Relaxed structures from a DFT study of these cases:
- the reaction Li* + F* + CF3COOH(g) → Li(CF3COO)* + HF(g) at a top Li atom (originally bonded to 5 F) on LiF(100)
- the reaction Li(CF3COO)* → Li vacancy + Li(CF3COO)(g) at a top Li atom (originally bonded to 5 F) on LiF(100)
- the reaction Li* + F* → Li vacancy + LiF(g) at a top Li atom (originally bonded to 5 F) on LiF(100)
- the reaction Li* + F* + CF3COOH(g) → Li vacancy + Li(CF3COO)(g) + HF(g) at a top Li atom (originally bonded to 5 F) on LiF(100)
- the etch reaction LiF(s) + CF3COOH(g) → Li(CF3COO)(g) + HF(g) of bulk LiF (Fm-3m)
- a top Li atom (originally bonded to 5 F) carrying 1 CF3COO (the surface has 1 F fewer) on LiF(100)

They can include metastable forms and reference structures, such as a clean host or a free molecule. Learned potentials proposed many of the starting structures, and made any amorphous part.

A slab (2 C, 77 F, 75 Li and 2 O atoms), relaxed in r2SCAN+rVV10 with the first 60 atoms held:
156
Lattice="11.5842 0 0 -5.4514 10.2214 0 0 0 27.5" pbc="T T F"
F 0 0 6
F 2.726 0.682 6
F 5.452 1.363 6
F 8.177 2.044 6
F -0.681 2.726 6
F 2.045 3.407 6
F 4.77 4.088 6
F 7.496 4.77 6
F -1.363 5.451 6
F 1.363 6.133 6
F 4.089 6.814 6
F 6.814 7.496 6
F -2.044 8.177 6
F 0.682 8.859 6
F 3.407 9.54 6
Li 7.155 0.34 6.057
Li 9.881 1.022 6.057
Li 1.022 1.703 6.057
Li 3.748 2.385 6.057
Li 6.473 3.066 6.057
Li 9.199 3.748 6.058
Li 0.341 4.429 6.057
Li 3.066 5.111 6.057
Li 5.792 5.792 6.057
Li -3.066 6.473 6.057
Li -0.341 7.155 6.058
Li 2.385 7.836 6.057
Li 5.111 8.518 6.057
Li -3.748 9.199 6.057
Li -1.022 9.881 6.058
Li 0 0 7.998
F 7.155 0.341 8.009
Li 2.725 0.681 7.998
F 9.881 1.022 8.008
Li 5.451 1.363 7.999
F 1.023 1.704 8.008
Li 8.177 2.044 7.998
F 3.748 2.385 8.009
Li -0.682 2.725 7.998
F 6.474 3.067 8.008
Li 2.044 3.407 7.998
F 9.2 3.748 8.008
Li 4.77 4.088 7.998
F 0.341 4.429 8.008
Li 7.495 4.77 7.998
F 3.067 5.111 8.009
Li -1.363 5.451 7.998
F 5.793 5.792 8.008
Li 1.363 6.133 7.998
F -3.066 6.474 8.008
Li 4.088 6.814 7.998
F -0.34 7.155 8.008
Li 6.814 7.495 7.998
F 2.385 7.837 8.009
Li -2.045 8.177 7.998
F 5.111 8.518 8.008
Li 0.681 8.858 7.998
F -3.747 9.199 8.008
Li 3.407 9.54 7.998
F -1.022 9.881 8.008
Li 7.154 0.339 9.994
F 2.73 0.689 9.998
Li 9.884 1.019 9.991
F 5.449 1.37 9.999
Li 1.022 1.702 9.995
F 8.173 2.046 9.994
Li 3.745 2.381 9.997
F -0.68 2.725 9.988
Li 6.48 3.064 9.991
F 2.051 3.407 9.998
Li 9.199 3.75 9.995
F 4.77 4.089 9.99
Li 0.339 4.426 9.994
F 7.489 4.768 9.998
Li 3.061 5.115 9.99
F -1.364 5.452 9.988
Li 5.797 5.8 9.998
F 1.366 6.13 9.993
Li -3.067 6.474 9.996
F 4.091 6.807 9.999
Li -0.345 7.158 9.99
F 6.812 7.491 9.996
Li 2.389 7.837 9.996
F -2.046 8.179 9.989
Li 5.111 8.517 9.997
F 0.681 8.86 9.989
Li -3.748 9.199 9.996
F 3.408 9.538 9.99
Li -1.022 9.881 9.996
F -5.45 10.22 9.99
Li 4.777 4.101 11.912
F 7.158 0.342 11.97
Li 2.724 0.679 11.995
F 9.882 1.019 11.968
Li 5.446 1.36 12.005
F 1.023 1.702 11.973
Li 8.19 2.036 11.979
F 3.764 2.411 12.024
Li -0.682 2.724 11.984
F 6.449 3.076 12.003
Li 2.041 3.398 12.002
F 9.199 3.742 11.967
F 0.338 4.433 11.967
Li 7.49 4.782 12.008
F 3.084 5.095 12
Li -1.367 5.452 11.983
F 5.783 5.773 12.017
Li 1.346 6.142 11.974
F -3.066 6.476 11.974
Li 4.105 6.811 12.014
F -0.344 7.158 11.965
Li 6.815 7.495 11.998
F 2.382 7.833 11.969
Li -2.046 8.179 11.989
F 5.113 8.516 11.977
Li 0.681 8.859 11.984
F -3.746 9.202 11.97
Li 3.41 9.535 11.985
F -1.022 9.884 11.975
Li -5.449 10.219 11.991
Li 7.159 0.32 13.928
Li 9.883 1.019 13.93
Li 1 1.704 13.938
Li 6.568 3.011 13.922
Li 9.212 3.753 13.928
Li 0.316 4.422 13.933
Li 2.943 5.166 13.905
Li -3.041 6.475 13.94
Li -0.343 7.157 13.928
Li 2.385 7.849 13.931
Li 5.103 8.531 13.944
Li -3.744 9.203 13.938
Li -1.011 9.863 13.937
F 11.576 0.008 13.981
F 2.714 0.659 13.98
F 5.472 1.342 13.982
F 8.191 2.03 13.978
Li 3.693 2.292 14.023
F -0.692 2.725 13.976
F 2.004 3.413 13.966
F 7.525 4.753 13.956
F -1.359 5.451 13.975
F 1.337 6.143 13.97
F 4.064 6.816 13.97
F 6.842 7.535 13.977
F -2.031 8.174 13.979
F 0.686 8.854 13.977
F 3.406 9.54 13.978
Li 5.9 5.922 14.123
O 4.712 4.017 14.454
C 4.848 4.399 15.674
O 5.539 5.318 16.082
F 3.659 2.393 16.264
C 3.955 3.645 16.694
F 2.787 4.303 16.824
F 4.514 3.54 17.891

A slab (2 C, 77 F, 75 Li and 2 O atoms), relaxed in r2SCAN+rVV10 with the first 60 atoms held:
156
Lattice="11.5842 0 0 -5.4514 10.2214 0 0 0 27.5" pbc="T T F"
F 0 0 6
F 2.726 0.682 6
F 5.452 1.363 6
F 8.177 2.044 6
F -0.681 2.726 6
F 2.045 3.407 6
F 4.77 4.088 6
F 7.496 4.77 6
F -1.363 5.451 6
F 1.363 6.133 6
F 4.089 6.814 6
F 6.814 7.496 6
F -2.044 8.177 6
F 0.682 8.859 6
F 3.407 9.54 6
Li 7.155 0.34 6.057
Li 9.881 1.022 6.057
Li 1.022 1.703 6.057
Li 3.748 2.385 6.057
Li 6.473 3.066 6.057
Li 9.199 3.748 6.058
Li 0.341 4.429 6.057
Li 3.066 5.111 6.057
Li 5.792 5.792 6.057
Li -3.066 6.473 6.057
Li -0.341 7.155 6.058
Li 2.385 7.836 6.057
Li 5.111 8.518 6.057
Li -3.748 9.199 6.057
Li -1.022 9.881 6.058
Li 0 0 7.998
F 7.155 0.341 8.009
Li 2.725 0.681 7.998
F 9.881 1.022 8.008
Li 5.451 1.363 7.999
F 1.023 1.704 8.008
Li 8.177 2.044 7.998
F 3.748 2.385 8.009
Li -0.682 2.725 7.998
F 6.474 3.067 8.008
Li 2.044 3.407 7.998
F 9.2 3.748 8.008
Li 4.77 4.088 7.998
F 0.341 4.429 8.008
Li 7.495 4.77 7.998
F 3.067 5.111 8.009
Li -1.363 5.451 7.998
F 5.793 5.792 8.008
Li 1.363 6.133 7.998
F -3.066 6.474 8.008
Li 4.088 6.814 7.998
F -0.34 7.155 8.008
Li 6.814 7.495 7.998
F 2.385 7.837 8.009
Li -2.045 8.177 7.998
F 5.111 8.518 8.008
Li 0.681 8.858 7.998
F -3.747 9.199 8.008
Li 3.407 9.54 7.998
F -1.022 9.881 8.008
Li 7.155 0.339 9.996
F 2.73 0.687 9.994
Li 9.882 1.021 9.993
F 5.451 1.37 9.999
Li 1.021 1.706 9.995
F 8.171 2.047 9.997
Li 3.744 2.38 9.99
F -0.681 2.725 9.989
Li 6.478 3.063 9.995
F 2.051 3.409 9.997
Li 9.2 3.748 9.995
F 4.77 4.089 9.989
Li 0.34 4.429 9.996
F 7.49 4.767 9.998
Li 3.058 5.116 9.997
F -1.364 5.451 9.99
Li 5.795 5.799 9.99
F 1.367 6.131 9.996
Li -3.063 6.472 9.994
F 4.09 6.807 9.999
Li -0.34 7.156 9.994
F 6.813 7.491 9.994
Li 2.387 7.836 9.997
F -2.045 8.179 9.988
Li 5.107 8.517 9.996
F 0.682 8.86 9.991
Li -3.747 9.2 9.989
F 3.407 9.539 9.991
Li -1.019 9.88 9.995
F -5.45 10.219 9.988
Li 4.757 4.097 11.91
Li 11.583 -0.001 11.985
F 7.156 0.343 11.975
Li 2.719 0.671 11.98
F 9.883 1.019 11.969
Li 5.458 1.363 12.005
F 1.024 1.698 11.968
Li 8.18 2.041 11.992
F 3.763 2.406 12.002
Li -0.681 2.724 11.985
F 6.447 3.082 12.021
Li 2.042 3.419 12.006
F 9.198 3.744 11.971
F 0.338 4.43 11.972
Li 7.503 4.763 12.001
F 3.084 5.099 12.015
Li -1.361 5.453 11.987
F 5.784 5.771 12
Li 1.363 6.132 11.996
F -3.066 6.478 11.97
Li 4.078 6.804 12.015
F -0.344 7.158 11.968
Li 6.825 7.511 11.976
F 2.385 7.835 11.977
Li -2.04 8.177 11.986
F 5.117 8.516 11.972
Li 0.683 8.856 11.989
F -3.745 9.201 11.968
Li 3.41 9.537 11.988
F -1.024 9.883 11.973
Li 7.157 0.324 13.935
Li 9.881 1.02 13.932
Li 0.998 1.701 13.929
Li 3.685 2.294 13.919
Li 9.211 3.754 13.934
Li 0.322 4.419 13.939
Li 5.877 5.9 13.907
Li -3.037 6.475 13.936
Li -0.341 7.157 13.933
Li 2.39 7.846 13.944
Li 5.106 8.533 13.936
Li -3.744 9.201 13.932
Li -1.01 9.864 13.935
F 11.581 0.002 13.979
F 2.716 0.663 13.98
F 5.442 1.338 13.978
F 8.196 2.029 13.976
F -0.689 2.724 13.976
Li 6.561 3.009 14.02
F 2.023 3.378 13.954
F 7.524 4.79 13.966
F -1.36 5.449 13.977
F 1.324 6.154 13.973
F 4.112 6.828 13.971
F 6.836 7.518 13.975
F -2.035 8.177 13.981
F 0.686 8.859 13.98
F 3.408 9.54 13.98
Li 2.91 5.172 14.117
O 4.848 4.053 14.451
C 4.547 4.324 15.671
O 3.505 4.81 16.079
F 6.524 3.091 16.264
C 5.687 4.07 16.69
F 6.421 5.193 16.812
F 5.242 3.727 17.891

A slab (2 C, 77 F, 75 Li and 2 O atoms), relaxed in r2SCAN+rVV10 with the first 60 atoms held:
156
Lattice="11.5842 0 0 -5.4514 10.2214 0 0 0 27.5" pbc="T T F"
F 0 0 6
F 2.726 0.682 6
F 5.452 1.363 6
F 8.177 2.044 6
F -0.681 2.726 6
F 2.045 3.407 6
F 4.77 4.088 6
F 7.496 4.77 6
F -1.363 5.451 6
F 1.363 6.133 6
F 4.089 6.814 6
F 6.814 7.496 6
F -2.044 8.177 6
F 0.682 8.859 6
F 3.407 9.54 6
Li 7.155 0.34 6.057
Li 9.881 1.022 6.057
Li 1.022 1.703 6.057
Li 3.748 2.385 6.057
Li 6.473 3.066 6.057
Li 9.199 3.748 6.058
Li 0.341 4.429 6.057
Li 3.066 5.111 6.057
Li 5.792 5.792 6.057
Li -3.066 6.473 6.057
Li -0.341 7.155 6.058
Li 2.385 7.836 6.057
Li 5.111 8.518 6.057
Li -3.748 9.199 6.057
Li -1.022 9.881 6.058
Li 0 0 7.998
F 7.155 0.341 8.009
Li 2.725 0.681 7.998
F 9.881 1.022 8.008
Li 5.451 1.363 7.999
F 1.023 1.704 8.008
Li 8.177 2.044 7.998
F 3.748 2.385 8.009
Li -0.682 2.725 7.998
F 6.474 3.067 8.008
Li 2.044 3.407 7.998
F 9.2 3.748 8.008
Li 4.77 4.088 7.998
F 0.341 4.429 8.008
Li 7.495 4.77 7.998
F 3.067 5.111 8.009
Li -1.363 5.451 7.998
F 5.793 5.792 8.008
Li 1.363 6.133 7.998
F -3.066 6.474 8.008
Li 4.088 6.814 7.998
F -0.34 7.155 8.008
Li 6.814 7.495 7.998
F 2.385 7.837 8.009
Li -2.045 8.177 7.998
F 5.111 8.518 8.008
Li 0.681 8.858 7.998
F -3.747 9.199 8.008
Li 3.407 9.54 7.998
F -1.022 9.881 8.008
F 0.002 -0.001 9.99
Li 7.153 0.34 9.994
F 2.729 0.686 9.997
Li 9.885 1.021 9.991
F 5.45 1.37 9.998
Li 1.024 1.704 9.997
F 8.174 2.048 9.994
Li 3.743 2.377 9.997
F -0.679 2.726 9.99
Li 6.48 3.063 9.991
F 2.052 3.408 9.999
Li 9.201 3.75 9.994
F 4.77 4.088 9.99
Li 0.342 4.425 9.995
F 7.488 4.769 9.999
Li 3.06 5.114 9.99
F -1.364 5.451 9.989
Li 5.795 5.797 9.996
F 1.367 6.131 9.993
Li -3.066 6.473 9.995
F 4.092 6.808 9.998
Li -0.345 7.157 9.99
F 6.81 7.488 9.998
Li 2.387 7.839 9.993
F -2.047 8.177 9.989
Li 5.112 8.519 9.995
F 0.68 8.86 9.988
Li -3.748 9.2 9.996
F 3.409 9.54 9.989
Li -1.023 9.881 9.996
Li 4.762 4.077 11.911
Li 0.004 0 11.991
F 7.16 0.344 11.966
Li 2.727 0.681 11.998
F 9.884 1.022 11.968
Li 5.439 1.363 12.005
F 1.025 1.703 11.978
Li 8.191 2.037 11.979
F 3.76 2.403 12.016
Li -0.676 2.725 11.986
F 6.454 3.083 12.003
Li 2.055 3.395 12.014
F 9.2 3.745 11.97
F 0.342 4.433 11.97
Li 7.496 4.777 12.006
F 3.088 5.103 11.999
Li -1.363 5.452 11.984
F 5.777 5.766 12.023
Li 1.346 6.143 11.974
F -3.069 6.472 11.975
Li 4.095 6.822 12.001
F -0.345 7.157 11.966
Li 6.816 7.499 11.994
F 2.381 7.837 11.967
Li -2.047 8.179 11.989
F 5.113 8.518 11.973
Li 0.679 8.862 11.983
F -3.749 9.196 11.97
Li 3.408 9.541 11.984
F -1.024 9.879 11.974
Li 7.156 0.327 13.928
Li 9.884 1.022 13.93
Li 1.007 1.704 13.944
Li 6.566 3.008 13.921
Li 9.219 3.753 13.929
Li 0.329 4.424 13.931
Li 2.96 5.193 13.905
Li -3.045 6.473 13.937
Li -0.343 7.156 13.928
Li 2.38 7.862 13.933
Li 5.1 8.537 13.938
Li -3.75 9.195 13.937
Li -1.011 9.858 13.94
F 11.574 0.003 13.98
F 2.704 0.639 13.977
F 5.48 1.346 13.956
F 8.196 2.038 13.978
F -0.682 2.727 13.978
F 2.031 3.428 13.97
F 7.524 4.762 13.981
F -1.356 5.449 13.977
Li 5.848 5.885 14.023
F 1.342 6.15 13.97
F 4.065 6.847 13.966
F 6.828 7.517 13.979
F -2.035 8.167 13.979
F 0.684 8.856 13.975
F 3.402 9.55 13.976
Li 3.684 2.229 14.123
O 4.806 4.173 14.453
C 4.535 3.874 15.674
O 4.047 2.832 16.082
F 5.757 5.86 16.262
C 4.788 5.014 16.693
F 3.661 5.741 16.826
F 5.143 4.569 17.89

A molecule (2 C, 3 F, 1 Li and 2 O atoms), relaxed in r2SCAN+rVV10:
8
pbc="F F F"
Li 0.044 -1.951 -1.78
O 1.065 -0.597 -0.981
C -0.013 -0.408 -0.365
C -0.019 0.738 0.675
F -1.202 0.877 1.276
F 0.903 0.51 1.625
F 0.283 1.906 0.084
O -1.061 -1.075 -0.534
